[DD-PBE0 on HSE06 geometries] HfSiO4 (I41/amd), La on Hf's site, charge +1, spin 1, about C1 symmetry (remark: the defect's images may have set the spin's place): net spin on all the Hf atoms = -0.04 electrons, net spin on all the La atoms = 0.01 electrons, net spin on all the O atoms = 2.06 electrons, net spin on all the Si atoms = -0.03 electrons
[PBEsol on HSE06 geometries] monoclinic HfO2 (P21/c), Si–Zr complex (Si_Hf–Zr_Hf), charge -1, spin 1/2, about C1 symmetry: net spin on all the Hf atoms = 0.06 electrons, net spin on all the O atoms = 0.37 electrons, net spin on all the Si atoms = 0.56 electrons, net spin on all the Zr atoms = 0.01 electrons